Computed values

1. uncovered W(110) vs. NH2/NH-terminated amorphous Si3N4 (4.3 and 4.3 per nm² respectively), initial uptake of HfCl4 after the inhibitor p-toluidine (100 Pa; a full layer wherever it stays), precursor pressure of 10 Pa: transition-state theory on optB88-vdW//r2SCAN+rVV10 (no better than guessing on published processes) (remark: r2SCAN+rVV10 missed its lab check on sticking probabilities; first steps on ideal surfaces, not a film's selectivity; one patch of a glass that a learned potential made; the limits are for a further step that takes 1 s or no time; the slab has a lower form; this approach missed its lab check on selectivity; uptake on Si3N4 may be too high) lower bound on log10(r_uptake on W(110) / r_uptake on Si3N4) at 150 °C -10.9, lower bound on log10(r_uptake on W(110) / r_uptake on Si3N4) at 250 °C -9.8, lower bound on log10(r_uptake on W(110) / r_uptake on Si3N4) at 350 °C -9.1, log10(uptake rate on W(110) / uptake rate on Si3N4) at 150 °C, upper limit 0.0, log10(uptake rate on W(110) / uptake rate on Si3N4) at 250 °C, upper limit -4.4, log10(uptake rate on W(110) / uptake rate on Si3N4) at 350 °C, upper limit -4.5